FeO<sub>6</sub>RuSr<sub>2</sub> in C2/m by DFT (r2SCAN) => density 5.91 g/cm³, energy above competing phases -43 meV/atom
B<sub>3</sub>ReTa<sub>2</sub> in Cmcm by DFT (PBE) => density 14.77 g/cm³, energy above competing phases 73 meV/atom, cohesive energy 7.74 eV/atom, states at Fermi level 0.31 per eV per atom
AlCs<sub>2</sub>F<sub>6</sub>Na in Fm-3m by DFT (r2SCAN) => net magnetic moment 0.00 μB/atom
F<sub>6</sub>HgPb<sub>2</sub> in P-62c, compare: mixture by RPBE => volume in RPBE 16.57 Å³ per atom, formation energy in RPBE -1.886 eV per atom
Al<sub>9</sub>Ce<sub>2</sub>Cu<sub>2</sub>Mn<sub>6</sub> in R-3m by the learned potential PET-OMATPES, at its own relaxed structure and not DFT's => volume in a learned potential, at its own relaxed structure 16.65 Å³ per atom, formation energy in a learned potential, at its own relaxed structures -0.314 eV per atom, energy above rivals in a learned potential, at its own relaxed structures 102 meV per atom
H<sub>2</sub>K<sub>2</sub>P in Cm by DFT (r2SCAN) => net magnetic moment 0.00 μB/atom
Nb3SeI7 in P3m1 by r²SCAN+rVV10 => volume 31.2 Å³/atom
ordered Rb<sub>0.5</sub>Na<sub>0.5</sub>CuO<sub>2</sub> in P2<sub>1</sub>/m by r²SCAN+rVV10 => shear modulus 19 GPa, Young's modulus 51 GPa
triclinic B<sub>2</sub>Mg<sub>2</sub>O<sub>5</sub> by DFT (PBE) => density 2.82 g/cm³, energy above competing phases -18 meV/atom, cohesive energy 6.08 eV/atom; vs experiment: density = 2.92 g/cm³ (triclinic)
CsCuLaTe<sub>3</sub> in C2/m by r²SCAN+rVV10 => volume 35.0 Å³/atom
F<sub>5</sub>K<sub>2</sub>Mn in C2/c by r²SCAN+U+rVV10 => largest atomic moment 3.28 μB, magnetisation 0.00 T, lead of parallel spins over the best other order -27 meV per magnetic atom
InNa<sub>5</sub>Se<sub>4</sub> in I222 by r²SCAN+rVV10 => formation energy -1.13 eV/atom
tetragonal SeTl in I4/mcm by DFT (PBE) => calculated band gap 0.21 eV; vs experiment: band gap = 0.74 eV (298 K)
Cl<sub>2</sub>ISb in P2<sub>1</sub>/m by r²SCAN+rVV10 => formation energy -0.83 eV/atom
B<sub>2</sub>Ir<sub>2</sub>Ru in R3m, no spin by DFT (r2SCAN) => formation energy -0.23 eV/atom
Li<sub>2</sub>MnO<sub>6</sub>P in P4<sub>2</sub>/m by r²SCAN+U => formation energy -2.04 eV/atom